We ran r2SCAN on monoclinic TiNb₅ (space group C2/m) and found that its 3d-projected electron count per Ti site in the occupied bands is 2.7, its band center ε_3d − E_F of occupied Ti states is -1.28 eV, its 4d-projected electron count per Nb site in the occupied bands is 4.3 and its band center ε_4d − E_F of occupied Nb states is -1.64 eV.
We ran r2SCAN on trigonal lithium barium orthophosphate (space group P31c) and found that its 5p-projected electron count per Ba site in the occupied bands is 5.9, its occupied Ba 5p band center relative to the valence band maximum is -10.40 eV, its 3p-projected electron count per P site in the occupied bands is 1.1, its occupied P 3p band center relative to the valence band maximum is -4.57 eV, its 2p-projected electron count per O site in the occupied bands is 5.2 and its occupied O 2p band center relative to the valence band maximum is -2.28 eV.
We ran r2SCAN on tetragonal CaZn₂Ge₂ (space group P4/nmm) and found that its 3d-projected electron count per Zn site in the occupied bands is 10, its band center ε_3d − E_F of occupied Zn states is -8.01 eV, its 4s-projected electron count per Ge site in the occupied bands is 1.7, its band center ε_4s − E_F of occupied Ge states is -8.84 eV, its 4p-projected electron count per Ge site in the occupied bands is 3.8 and its band center ε_4p − E_F of occupied Ge states is -3.24 eV.
We ran r2SCAN on orthorhombic Sc₆NbIn₅ (space group Cmmm) and found that its 3d-projected electron count per Sc site in the occupied bands is 1.8, its band center ε_3d − E_F of occupied Sc states is -1.36 eV, its 4d-projected electron count per Nb site in the occupied bands is 4.6, its band center ε_4d − E_F of occupied Nb states is -0.79 eV, its 5s-projected electron count per In site in the occupied bands is 1.2 and its band center ε_5s − E_F of occupied In states is -5.86 eV.
When orthorhombic BaLaAgS₃ (space group Pnma) is calculated with r2SCAN+rVV10, the 4d-projected electron count per Ag site in the occupied bands is 9.8, the occupied Ag 4d band center relative to the valence band maximum is -3.54 eV, the 5p-projected electron count per Ba site in the occupied bands is 6.0, the occupied Ba 5p band center relative to the valence band maximum is -12.26 eV, the 5d-projected electron count per La site in the occupied bands is 1.9 and the 4f-projected electron count per La site in the occupied bands is 0.2.
We ran r2SCAN+U on geigerite (Mn₅(HAsO₄)₂(AsO₄)₂·10H₂O) and found that its 3d-projected electron count per Mn site in the occupied bands is 5.2, its occupied Mn 3d band center relative to the valence band maximum is -2.27 eV, its 1s-projected electron count per H site in the occupied bands is 0.4, its occupied H 1s band center relative to the valence band maximum is -8.28 eV, its 4s-projected electron count per As site in the occupied bands is 0.5 and its occupied As 4s band center relative to the valence band maximum is -10.08 eV.
We ran r2SCAN on Gd3WO6Cl3 (space group P63/m) and found that its 5d-projected electron count per Gd site in the occupied bands is 1.1, its occupied Gd 5d band center relative to the valence band maximum is -2.81 eV, its 4f-projected electron count per Gd site in the occupied bands is 7.1, its occupied Gd 4f band center relative to the valence band maximum is -2.96 eV, its 5d-projected electron count per W site in the occupied bands is 3.0 and its occupied W 5d band center relative to the valence band maximum is -4.58 eV.
We ran r2SCAN+U on monoclinic CsTl₂NpBr₈ (space group P2/m) and found that its 5f-projected electron count per Np site in the occupied bands is 3.8, its band center ε_5f − E_F of occupied Np states is -1.55 eV, its 4p-projected electron count per Br site in the occupied bands is 5.3 and its band center ε_4p − E_F of occupied Br states is -1.64 eV.
When tetragonal Cu₂MgI₄ (space group P-42m) is calculated with r2SCAN+rVV10, the 3d-projected electron count per Cu site in the occupied bands is 9.9, the occupied Cu 3d band center relative to the valence band maximum is -1.19 eV, the 5p-projected electron count per I site in the occupied bands is 5.5 and the occupied I 5p band center relative to the valence band maximum is -3.17 eV.
When cubic Fr₂MgFe(CN)₆ (space group Fm-3m) is calculated with r2SCAN, the 3d-projected electron count per Fe site in the occupied bands is 6.8, the occupied Fe 3d band center relative to the valence band maximum is -1.42 eV, the 2p-projected electron count per C site in the occupied bands is 2.5, the occupied C 2p band center relative to the valence band maximum is -3.93 eV, the 2p-projected electron count per N site in the occupied bands is 3.8 and the occupied N 2p band center relative to the valence band maximum is -3.64 eV.
We ran r2SCAN on monoclinic KHTeOF₄ (space group P2₁) and found that its 3p-projected electron count per K site in the occupied bands is 6.0, its occupied K 3p band center relative to the valence band maximum is -10.31 eV, its 1s-projected electron count per H site in the occupied bands is 0.3, its occupied H 1s band center relative to the valence band maximum is -5.83 eV, its 5s-projected electron count per Te site in the occupied bands is 1.5 and its occupied Te 5s band center relative to the valence band maximum is -7.36 eV.
We ran r2SCAN on orthorhombic Cu₂Si (space group Cmmm) and found that its 3d-projected electron count per Cu site in the occupied bands is 9.7, its band center ε_3d − E_F of occupied Cu states is -3.95 eV, its 3p-projected electron count per Si site in the occupied bands is 3.2 and its band center ε_3p − E_F of occupied Si states is -4.94 eV.
We ran r2SCAN on triclinic Co₃Ni₂Ir₆ (space group P-1) and found that its 3d-projected electron count per Co site in the occupied bands is 7.6, its band center ε_3d − E_F of occupied Co states is -2.85 eV, its 3d-projected electron count per Ni site in the occupied bands is 8.8, its band center ε_3d − E_F of occupied Ni states is -2.14 eV, its 5d-projected electron count per Ir site in the occupied bands is 7.9 and its band center ε_5d − E_F of occupied Ir states is -3.81 eV.
When BaCa2Au (space group Immm) is calculated with r2SCAN, the 5p-projected electron count per Ba site in the occupied bands is 6.0, the band center ε_5p − E_F of occupied Ba states is -14.40 eV, the 5d-projected electron count per Au site in the occupied bands is 9.9 and the band center ε_5d − E_F of occupied Au states is -4.64 eV.
When monoclinic NH₄Sn(C₂O₄)F (space group P2₁/c) is calculated with r2SCAN+rVV10, the 2p-projected electron count per F site in the occupied bands is 5.6 and the occupied F 2p band center relative to the valence band maximum is -3.92 eV.
We ran r2SCAN on orthorhombic ordered LaIn₂.₅Ga₀.₅ (space group Amm2) and found that its 5p-projected electron count per In site in the occupied bands is 1.9, its band center ε_5p − E_F of occupied In states is -2.78 eV, its 4s-projected electron count per Ga site in the occupied bands is 1.2, its band center ε_4s − E_F of occupied Ga states is -5.63 eV, its 4p-projected electron count per Ga site in the occupied bands is 1.9 and its band center ε_4p − E_F of occupied Ga states is -2.57 eV.